Calculated properties

According to GGA-PBEsol, In4AsPSb2 (space group I-4) (-1% uniaxial strain along [001]) has an energy relative to the unstrained cell of 0.403 meV/atom and a uniaxial stress, positive in tension of -0.421 GPa.
At the Tersoff (force field) level, Ge3Si5 (space group R3m, #160) (-0.8% axial strain in the [0001] direction) shows an energy relative to the unstrained cell of 0.686 meV/atom and a uniaxial stress, positive in tension of -1.311 GPa.
At the SevenNet-l3i5 (machine-learned potential) level, Sn7C (space group Pmm2, #25) (-0.75% axial strain in the [001] direction) shows an energy relative to the unstrained cell of 0.137 meV/atom and a uniaxial stress, positive in tension of -0.187 GPa.
At the GFN1-xTB (tight binding) level, rock salt VC (shear strain of +3.38% between the [110] and [001] directions) shows an energy relative to the unstrained cell of 3.094 meV/atom and a shear stress of 3.305 GPa.
According to PET-MAD-S 1.6 (machine-learned potential), cubic ZrBaO3 (space group Pm-3m, #221) (shear strain of +4.5% between the [110] and [001] directions) has an energy relative to the unstrained cell of 8.158 meV/atom and a shear stress of 3.914 GPa.
According to GGA-PBEsol, cubic BP (ε = +2% along [110], all other strain components zero) has an energy relative to the unstrained cell of 5.456 meV/atom and a uniaxial stress, positive in tension of 7.572 GPa.
At the AM05 level, Ge3Si (space group P3m1) (-2% biaxial strain in the (0001) plane) shows an energy relative to the unstrained cell of 10.49 meV/atom and a mean in-plane stress, positive in tension of -3.932 GPa.
At the CHGNet 0.3.0 (machine-learned potential) level, Sr6AsN (space group C2/m, #12) (-2% axial strain in the [100] direction) shows an energy relative to the unstrained cell of 0.814 meV/atom and a uniaxial stress, positive in tension of -0.327 GPa.